r2SCAN+D4 gives Au5 Bi2 Sb4 (#164) a cell volume per atom of 25 Å^3/atom.